Calculations on CdInPTe [R3m, #160] with PET-OMat-S (machine-learned potential) yield a ΔHf of -0.28 eV atom⁻¹.

Calculations on TiPdPtAu [I-4m2, #119] with PBEsol yield a ΔHf of -0.68 eV atom⁻¹.

In experiments on Sn2S3 (Pnma), the formation enthalpy is -63 kcal/mol (298 K). Calculations on Sn2S3 [C2/m, #12] with rVV10 yield a ΔHf of -0.48 eV atom⁻¹.

Calculations on Nb4CN [C2/m, #12] with HSE06 (remark: doubtful: it includes the strain energy of another functional's geometry) yield a ΔHf of -0.81 eV atom⁻¹.

With r²SCAN+SOC, we obtain for YIr3B2 [P6/mmm, #191] a ΔHf of -0.74 eV atom⁻¹.

With HSE06, we obtain for RhCu4Al5 [P4/m, #83] a ΔHf of -0.45 eV atom⁻¹.

With HSE06, we obtain for Y2AgCu3 [P4mm] (remark: doubtful: it includes the strain energy of another functional's geometry) a ΔHf of -0.22 eV atom⁻¹.

Calculations on Zr2GaC MAX phase with N12 yield a ΔHf of -0.81 eV atom⁻¹.

With r2SCAN, we obtain for ordered AgAlSe1.5Te0.5 [C2, #5] a ΔHf of -0.66 eV atom⁻¹.

With r²SCAN+rVV10, we obtain for ordered Zr0.5Ti0.5NiGe2 [P4mm, #99] a ΔHf of -0.54 eV atom⁻¹.

With OFR2, we obtain for NbMoRuPt [Pmmm, #47] a ΔHf of -0.33 eV atom⁻¹.

Calculations on Y2AgGe [Amm2, #38] with MACE-MPA-0 (machine-learned potential) yield a ΔHf of -0.60 eV atom⁻¹.

Calculations on TiRu3C [Pm-3m, #221] with MACE-MPA-0 (machine-learned potential) yield a ΔHf of -0.21 eV atom⁻¹.

With HSE06, we obtain for BaLaZnNbO6 [P1, #1] a ΔHf of -2.83 eV atom⁻¹.

With HSE06, we obtain for MgHg2ZnS4 [I-42m] a ΔHf of -0.75 eV atom⁻¹.

Calculations on ordered K0.5Li0.5CuBr2 [I222, #23] with r2SCAN yield a ΔHf of -1.18 eV atom⁻¹.

Calculations on Rb4CdP2 [R-3m, #166] with revTPSS (remark: doubtful: it includes the strain energy of another functional's geometry) yield a ΔHf of -0.32 eV atom⁻¹.

With HSE06, we obtain for TaNb2V2 [Cm] a ΔHf of 0.05 eV atom⁻¹.

With LDA, we obtain for HgPb3S2Se2 [Pmm2, #25] (remark: doubtful: it includes the strain energy of another functional's geometry) a ΔHf of -0.41 eV atom⁻¹.

Calculations on Zr2CrFe3 [R-3m] with r2SCAN (remark: not the ground state; doubtful) yield a ΔHf of -0.04 eV atom⁻¹.

With HSE06, we obtain for A15 V3Au a ΔHf of -0.04 eV atom⁻¹.

With revTPSS, we obtain for NbFe2In [Fm-3m, #225] a ΔHf of -0.02 eV atom⁻¹.

With HSE06, we obtain for La2Rh [Pnnm] a ΔHf of -0.68 eV atom⁻¹.

Calculations on TiMo3C2N2 [I4/mmm, #139] with PBEsol yield a ΔHf of -0.48 eV atom⁻¹.